Computed values

| crystal | system | functional | remark | result |
|---|---|---|---|---|
| amorphous InGaZnO4 (bare surface) | etch step NF3(g) → F (on 2 Zn) + NF2 (on 1 O) (NF3 breaking its N-F bond), simulation box with 1.16 nm² in-plane area | transition-state theory on rev-vdW-DF2//r²SCAN+rVV10 | not checked against measurements; one patch of a glass that a learned potential made | log10 of the rate of crossing the barrier in s⁻¹ (from the gas at 1 Torr, per free site, 25 °C) 3.6; log10 of the rate of crossing the barrier in s⁻¹ (from the gas at 1 Torr, per free site, 250 °C) 2.8; log10 of the rate of crossing the barrier in s⁻¹ (from the gas at 1 Torr, per free site, 600 °C) 2.6; log10 of the rate constant of crossing the barrier in s⁻¹ (from the adsorbed state, 25 °C) 9.9; log10 of the rate constant of crossing the barrier in s⁻¹ (from the adsorbed state, 250 °C) 11.0; log10 of the rate constant of crossing the barrier in s⁻¹ (from the adsorbed state, 600 °C) 11.6 |
| otherwise clean InAs(110) | reaction H2(g) + CH3* → H* + CH4(g) (exchange with a surface group; the molecule's H atom bonds to the surface group's C atom, and the rest of the molecule stays on the surface) at a surface In atom, a neighbouring As bears H, 1.57 nm² cell | transition-state theory on HSE06-D3(BJ)//r²SCAN+rVV10 | not checked against measurements | log10 of the rate of crossing the barrier in s⁻¹ (from the gas at 1 Torr, per free site, 400 °C) -6.1; log10 of the rate of crossing the barrier in s⁻¹ (from the gas at 1 Torr, per free site, 550 °C) -4.4; log10 of the rate of crossing the barrier in s⁻¹ (from the gas at 1 Torr, per free site, 700 °C) -3.2 |
| clean GaAs(111)B-2×2 | reaction HCl(g) → Cl* + H* (dissociative adsorption) at two atoms of one trimer (bare As and bare As), 1.66 nm² cell | transition-state theory on RPBE//r²SCAN+rVV10 | r2SCAN+rVV10 missed its lab check on barriers; a lower path may exist | log10 of the rate of crossing the barrier in s⁻¹ (from the gas at 1 Torr, per free site, 400 °C) -6.2; log10 of the rate of crossing the barrier in s⁻¹ (from the gas at 1 Torr, per free site, 550 °C) -4.5; log10 of the rate of crossing the barrier in s⁻¹ (from the gas at 1 Torr, per free site, 700 °C) -3.2 |
| amorphous Al2O3 with 7.2 F per nm² | ligand transfer F* + Zn(CH3)2 → CH3* + ZnF(CH3), which hands CH3 to a top Al atom (originally bonded to 2 O and 2 F), 1.11 nm² cell | transition-state theory on rev-vdW-DF2//r²SCAN+rVV10 | r2SCAN+rVV10 missed its lab check on barriers; one patch of a glass that a learned potential made; the products lie above the transition state; the surface is metastable, as it has a lower form | log10 of the rate of crossing the barrier in s⁻¹ (from the gas at 1 Torr, per free site, 150 °C) -0.8; log10 of the rate of crossing the barrier in s⁻¹ (from the gas at 1 Torr, per free site, 250 °C) -0.4; log10 of the rate of crossing the barrier in s⁻¹ (from the gas at 1 Torr, per free site, 350 °C) -0.1; log10 of the rate constant of crossing the barrier in s⁻¹ (from the adsorbed state, 150 °C) 5.6; log10 of the rate constant of crossing the barrier in s⁻¹ (from the adsorbed state, 250 °C) 6.8; log10 of the rate constant of crossing the barrier in s⁻¹ (from the adsorbed state, 350 °C) 7.7 |
| otherwise H-saturated 3C-SiC(001)-2×1 slab | reaction SiHCl3(g) → SiHCl2* + Cl* (dissociative adsorption) at the two atoms of one dimer (bare Si and bare Si), slab model with a 1.52 nm² lateral cell | transition-state theory on HSE06-D3(BJ)//r²SCAN+rVV10 | r2SCAN+rVV10 missed its lab check on barriers | log10 of the rate of crossing the barrier in s⁻¹ (from the gas at 1 Torr, per free site, 1100 °C) 3.7; log10 of the rate of crossing the barrier in s⁻¹ (from the gas at 1 Torr, per free site, 1350 °C) 3.4; log10 of the rate of crossing the barrier in s⁻¹ (from the gas at 1 Torr, per free site, 1600 °C) 3.2 |
| HfF4(100) slab | ligand transfer F* + WCl6 → Cl* + WFCl5, which hands Cl to a top Hf atom (originally bonded to 6 F), periodic surface cell, 1.52 nm² in area | transition-state theory on HSE06-D3(BJ)//r²SCAN+rVV10 | r2SCAN+rVV10 missed its lab check on barriers | log10 of the rate of crossing the barrier in s⁻¹ (from the gas at 1 Torr, per free site, 150 °C) 0.2; log10 of the rate of crossing the barrier in s⁻¹ (from the gas at 1 Torr, per free site, 250 °C) 0.2; log10 of the rate of crossing the barrier in s⁻¹ (from the gas at 1 Torr, per free site, 350 °C) 0.2; log10 of the rate constant of crossing the barrier in s⁻¹ (from the adsorbed state, 150 °C) 2.4; log10 of the rate constant of crossing the barrier in s⁻¹ (from the adsorbed state, 250 °C) 4.3; log10 of the rate constant of crossing the barrier in s⁻¹ (from the adsorbed state, 350 °C) 5.6 |
| α-cristobalite SiO2(101) with 4.9 single silanols per nm² | reaction O-H* + VCl4 → O-VCl3* + HCl (first ligand exchange), 1.63 nm² cell | transition-state theory on HSE06-D3(BJ)//r²SCAN+rVV10 | r2SCAN+rVV10 missed its lab check on barriers | log10 of the rate of crossing the barrier in s⁻¹ (from the gas at 1 Torr, per free site, 100 °C) 1.7; log10 of the rate of crossing the barrier in s⁻¹ (from the gas at 1 Torr, per free site, 200 °C) 1.3; log10 of the rate of crossing the barrier in s⁻¹ (from the gas at 1 Torr, per free site, 300 °C) 1.1; log10 of the rate of crossing the barrier in s⁻¹ (from the gas at 1 Torr, per free site, 400 °C) 0.9; log10 of the rate constant of crossing the barrier in s⁻¹ (from the adsorbed state, 100 °C) 5.4; log10 of the rate constant of crossing the barrier in s⁻¹ (from the adsorbed state, 200 °C) 6.9 |
| clean Ge(001)-2×1 | reaction SiH3Cl(g) → SiH2Cl* + H* (dissociative adsorption; SiH2Cl goes to the Sn atom and H to the Ge atom) at neighbouring atoms of two dimers in one row (bare Ge and bare Sn), 2.56 nm² cell | transition-state theory on r²SCAN+rVV10 | this method missed its lab check on barriers | log10 of the rate of crossing the barrier in s⁻¹ (from the gas at 1 Torr, per free site, 300 °C) -0.8; log10 of the rate of crossing the barrier in s⁻¹ (from the gas at 1 Torr, per free site, 400 °C) -0.5; log10 of the rate of crossing the barrier in s⁻¹ (from the gas at 1 Torr, per free site, 500 °C) -0.2; log10 of the rate constant of crossing the barrier in s⁻¹ (from the adsorbed state, 300 °C) 6.4; log10 of the rate constant of crossing the barrier in s⁻¹ (from the adsorbed state, 400 °C) 7.1; log10 of the rate constant of crossing the barrier in s⁻¹ (from the adsorbed state, 500 °C) 7.7 |
| β-Si3N4(0001) at a coverage of 6.0 F nm⁻² plus 6.0 NH nm⁻² | ligand transfer F* + SiCl3(CH3) → Cl* + SiFCl2(CH3), which hands Cl to a top Si atom (originally bonded to 3 N and 1 F), periodic surface cell, 1.50 nm² in area | transition-state theory on RPBE//r²SCAN+rVV10 | r2SCAN+rVV10 missed its lab check on barriers | log10 of the rate of crossing the barrier in s⁻¹ (from the gas at 1 Torr, per free site, 150 °C) -38.1; log10 of the rate of crossing the barrier in s⁻¹ (from the gas at 1 Torr, per free site, 250 °C) -30.8; log10 of the rate of crossing the barrier in s⁻¹ (from the gas at 1 Torr, per free site, 350 °C) -25.8 |
| bare wurtzite ZnO(10-10) | etch step *ZnF + HF(g) → *ZnF-F + H (on 1 O), where F is shared with Zn (HF splitting its H-F bond; once the site has reacted with 1 HF), 1.34 nm² cell | transition-state theory on RPBE//r²SCAN+rVV10 | not checked against measurements; a barrierless path may exist; a higher saddle may lie on the way; a lower path may exist | log10 of the rate of crossing the barrier in s⁻¹ (from the gas at 1 Torr, per free site, 600 °C) 2.7; log10 of the rate constant of crossing the barrier in s⁻¹ (from the adsorbed state, 25 °C) 2.1; log10 of the rate constant of crossing the barrier in s⁻¹ (from the adsorbed state, 250 °C) 6.7; log10 of the rate constant of crossing the barrier in s⁻¹ (from the adsorbed state, 600 °C) 9.2 |
| clean Ge(001) 2×1 | reaction B(CH3)3(g) → B(CH3)2* + CH3* (dissociative adsorption; the two halves go to the two atoms of one dimer) at whichever two nearby dimer atoms give the lowest path (bare Ge and bare Ge), slab model with a 2.56 nm² lateral cell | transition-state theory on RPBE//r²SCAN+rVV10 | r2SCAN+rVV10 missed its lab check on barriers | log10 of the rate of crossing the barrier in s⁻¹ (from the gas at 1 Torr, per free site, 300 °C) -9.5; log10 of the rate of crossing the barrier in s⁻¹ (from the gas at 1 Torr, per free site, 400 °C) -8.1; log10 of the rate of crossing the barrier in s⁻¹ (from the gas at 1 Torr, per free site, 500 °C) -6.9 |
| F-terminated diamond(100)-(2×1) with one F per dimer atom | etch step (*C)2(*CF)CF + F(g) → (*C)2CF2 + *CF• (F• breaking the C-C dimer bond), periodic surface cell, 1.01 nm² in area | transition-state theory on HSE06-D3(BJ)//r²SCAN+rVV10 | this method missed its lab check on barriers; semilocal DFT tends to lower or remove radicals' barriers | log10 of the rate of crossing the barrier in s⁻¹ (from the gas at 1 Torr, per free site, 25 °C) -43.9; log10 of the rate of crossing the barrier in s⁻¹ (from the gas at 1 Torr, per free site, 250 °C) -23.5; log10 of the rate of crossing the barrier in s⁻¹ (from the gas at 1 Torr, per free site, 600 °C) -12.6 |
| H-covered (000-1) surface of GaN | reaction AlCH3(g) + H* → AlH(CH3)* (insertion in a surface bond) at a surface N atom, H-covered to 0.75 monolayer, 1.05 nm² periodic surface cell | transition-state theory on RPBE//r²SCAN+rVV10 | not checked against measurements | log10 of the rate of crossing the barrier in s⁻¹ (from the gas at 1 Torr, per free site, 900 °C) 3.2; log10 of the rate of crossing the barrier in s⁻¹ (from the gas at 1 Torr, per free site, 1100 °C) 3.2; log10 of the rate constant of crossing the barrier in s⁻¹ (from the adsorbed state, 700 °C) 10.0; log10 of the rate constant of crossing the barrier in s⁻¹ (from the adsorbed state, 900 °C) 10.6; log10 of the rate constant of crossing the barrier in s⁻¹ (from the adsorbed state, 1100 °C) 11.1 |
| AlN(10-10), with one NH2 on each top Al and one H on each top N | reaction N-H* + SiCl4 → N-SiCl3* + HCl (first ligand exchange), 0.93 nm² cell | transition-state theory on HSE06-D3(BJ)//r²SCAN+rVV10 | r2SCAN+rVV10 missed its lab check on barriers; the products lie above the transition state; the saddle may be that of another motion | log10 of the rate of crossing the barrier in s⁻¹ (from the gas at 1 Torr, per free site, 400 °C) 4.3; log10 of the rate constant of crossing the barrier in s⁻¹ (from the adsorbed state, 100 °C) 5.8; log10 of the rate constant of crossing the barrier in s⁻¹ (from the adsorbed state, 200 °C) 7.2; log10 of the rate constant of crossing the barrier in s⁻¹ (from the adsorbed state, 300 °C) 8.2; log10 of the rate constant of crossing the barrier in s⁻¹ (from the adsorbed state, 400 °C) 8.8 |
| clean Si(111)-2×2 with adatoms | reaction SiH2Br2(g) → SiH2Br* + Br* (dissociative adsorption; SiH2Br goes to the Si rest atom and Br to the Si adatom) at an adatom and the nearest rest atom (bare Si and bare Si), 1.54 nm² cell | transition-state theory on RPBE//r²SCAN+rVV10 | r2SCAN+rVV10 missed its lab check on barriers; a lower path may exist | log10 of the rate of crossing the barrier in s⁻¹ (from the gas at 1 Torr, per free site, 400 °C) -3.1; log10 of the rate of crossing the barrier in s⁻¹ (from the gas at 1 Torr, per free site, 600 °C) -2.0; log10 of the rate of crossing the barrier in s⁻¹ (from the gas at 1 Torr, per free site, 800 °C) -1.3; log10 of the rate of crossing the barrier in s⁻¹ (from the gas at 1 Torr, per free site, 1000 °C) -0.8 |
| clean Ge(001)-2×1 | reaction AsH3(g) → AsH2* + H* (dissociative adsorption; AsH2 goes to the Ge atom and H to the P atom) at the two atoms of one dimer (bare Ge and bare P), 2.56 nm² cell | transition-state theory on r²SCAN+rVV10 | this method missed its lab check on barriers | log10 of the rate of crossing the barrier in s⁻¹ (from the gas at 1 Torr, per free site, 300 °C) 2.1; log10 of the rate of crossing the barrier in s⁻¹ (from the gas at 1 Torr, per free site, 400 °C) 2.1; log10 of the rate of crossing the barrier in s⁻¹ (from the gas at 1 Torr, per free site, 500 °C) 2.2 |
| amorphous HfOF2 (a-HfOF2) | ligand transfer F* + AlCl(CH3)2 → Cl* + AlF(CH3)2, which hands Cl to a top Hf atom (originally bonded to 6 F), periodic surface cell, 1.39 nm² in area | transition-state theory on rev-vdW-DF2//r²SCAN+rVV10 | r2SCAN+rVV10 missed its lab check on barriers; a lower path may exist; one site of one small amorphous model; the barrier may be largely the molecule's release from another site; the products lie above the transition state | log10 of the rate of crossing the barrier in s⁻¹ (from the gas at 1 Torr, per free site, 350 °C) 3.4; log10 of the rate constant of crossing the barrier in s⁻¹ (from the adsorbed state, 150 °C) 0.3; log10 of the rate constant of crossing the barrier in s⁻¹ (from the adsorbed state, 250 °C) 2.5; log10 of the rate constant of crossing the barrier in s⁻¹ (from the adsorbed state, 350 °C) 3.9 |
| Si0.5Ge0.5(100)-(2×1), with one Cl on each dimer atom | etch step H(g) → H (on the site's own Ge), with the surface's Ge-Si and Ge-Cl parted, and Si-Cl formed (the first reaction of H• near the Ge-Si back bond of (*Si)GeCl3; once the site has reacted with 2 Cl2), Ge site, starting bonds (Å): Cl 2.17, Cl 2.17, Cl 2.17, Si 2.52, cell 1.22 nm² | transition-state theory on HSE06-D3(BJ)//r²SCAN+rVV10 | this method missed its lab check on barriers; another bond may react more easily; includes the strain of a crowded layer; one random arrangement of the alloy; semilocal DFT tends to lower or remove radicals' barriers; the path was followed in a higher electronic state | log10 of the rate of crossing the barrier in s⁻¹ (from the gas at 1 Torr, per free site, 25 °C) -0.9; log10 of the rate of crossing the barrier in s⁻¹ (from the gas at 1 Torr, per free site, 250 °C) 1.7; log10 of the rate of crossing the barrier in s⁻¹ (from the gas at 1 Torr, per free site, 600 °C) 3.0 |
| bare anatase TiO2(001) | etch step *TiCl2 + HCl(g) → *TiCl2-Cl + H (on 1 O) (HCl splitting its H-Cl bond; once the site has reacted with 2 HCl), periodic surface cell, 1.28 nm² in area | transition-state theory on HSE06-D3(BJ)//r²SCAN+rVV10 | not checked against measurements; the reference surface relaxed to a lower form; the surface is metastable, as it has a lower form | log10 of the rate of crossing the barrier in s⁻¹ (from the gas at 1 Torr, per free site, 250 °C) 4.6; log10 of the rate of crossing the barrier in s⁻¹ (from the gas at 1 Torr, per free site, 600 °C) 3.9; log10 of the rate constant of crossing the barrier in s⁻¹ (from the adsorbed state, 25 °C) 11.4; log10 of the rate constant of crossing the barrier in s⁻¹ (from the adsorbed state, 250 °C) 11.6; log10 of the rate constant of crossing the barrier in s⁻¹ (from the adsorbed state, 600 °C) 11.6 |
| adsorbate-free In0.5Ga0.5As(110) | etch step CH2F2(g) → CH2F (on 1 As) + F (on 1 Ga) (CH2F2 breaking its C-F bond), simulation box with 1.46 nm² in-plane area | transition-state theory on r²SCAN+rVV10 | not checked against measurements; the alloy is an ordered stand-in | log10 of the rate of crossing the barrier in s⁻¹ (from the gas at 1 Torr, per free site, 25 °C) -5.7; log10 of the rate of crossing the barrier in s⁻¹ (from the gas at 1 Torr, per free site, 250 °C) -2.6; log10 of the rate of crossing the barrier in s⁻¹ (from the gas at 1 Torr, per free site, 600 °C) -0.7; log10 of the rate constant of crossing the barrier in s⁻¹ (from the adsorbed state, 25 °C) -1.8; log10 of the rate constant of crossing the barrier in s⁻¹ (from the adsorbed state, 250 °C) 3.8; log10 of the rate constant of crossing the barrier in s⁻¹ (from the adsorbed state, 600 °C) 6.8 |
| bare GaSb(110) | etch step *SbH + HCl(g) → Cl (on 1 Ga) + *SbH-H (HCl splitting its H-Cl bond; once the site has reacted with 1 HCl), 1.58 nm² cell | transition-state theory on HSE06-D3(BJ)//r²SCAN+rVV10 | not checked against measurements | log10 of the rate of crossing the barrier in s⁻¹ (from the gas at 1 Torr, per free site, 250 °C) 1.9; log10 of the rate of crossing the barrier in s⁻¹ (from the gas at 1 Torr, per free site, 600 °C) 2.5; log10 of the rate constant of crossing the barrier in s⁻¹ (from the adsorbed state, 25 °C) 0.1; log10 of the rate constant of crossing the barrier in s⁻¹ (from the adsorbed state, 250 °C) 5.7; log10 of the rate constant of crossing the barrier in s⁻¹ (from the adsorbed state, 600 °C) 8.8 |
| β-ZrF4(100) with one ZrF4 adunit | ligand transfer F* + BCl3 → Cl* + BFCl2, which hands Cl to the added Zr atom (originally bonded to 6 F), periodic surface cell, 1.54 nm² in area | transition-state theory on HSE06-D3(BJ)//r²SCAN+rVV10 | r2SCAN+rVV10 missed its lab check on barriers | log10 of the rate of crossing the barrier in s⁻¹ (from the gas at 1 Torr, per free site, 150 °C) 3.4; log10 of the rate of crossing the barrier in s⁻¹ (from the gas at 1 Torr, per free site, 250 °C) 3.0; log10 of the rate of crossing the barrier in s⁻¹ (from the gas at 1 Torr, per free site, 350 °C) 2.7 |
| SrF2(111) slab | ligand transfer F* + AlCl(CH3)2 → CH3* + AlFCl(CH3), which hands CH3 to a top Sr atom (originally bonded to 7 F), periodic surface cell, 1.29 nm² in area | transition-state theory on RPBE//r²SCAN+rVV10 | r2SCAN+rVV10 missed its lab check on barriers; a higher saddle may lie on the way | log10 of the rate of crossing the barrier in s⁻¹ (from the gas at 1 Torr, per free site, 350 °C) -13.9; log10 of the rate constant of crossing the barrier in s⁻¹ (from the adsorbed state, 150 °C) -15.0; log10 of the rate constant of crossing the barrier in s⁻¹ (from the adsorbed state, 250 °C) -9.7; log10 of the rate constant of crossing the barrier in s⁻¹ (from the adsorbed state, 350 °C) -6.1 |
| bare Cu(100) | reaction N2H4 → NHNH2* + H* (dissociative adsorption), 1.01 nm² cell | transition-state theory on rev-vdW-DF2//r²SCAN+rVV10 | r2SCAN+rVV10 missed its lab check on barriers | log10 of the rate of crossing the barrier in s⁻¹ (from the gas at 1 Torr, per free site, 200 °C) 1.7; log10 of the rate of crossing the barrier in s⁻¹ (from the gas at 1 Torr, per free site, 300 °C) 1.6; log10 of the rate of crossing the barrier in s⁻¹ (from the gas at 1 Torr, per free site, 400 °C) 1.6; log10 of the rate constant of crossing the barrier in s⁻¹ (from the adsorbed state, 100 °C) 1.2; log10 of the rate constant of crossing the barrier in s⁻¹ (from the adsorbed state, 200 °C) 3.7; log10 of the rate constant of crossing the barrier in s⁻¹ (from the adsorbed state, 300 °C) 5.3 |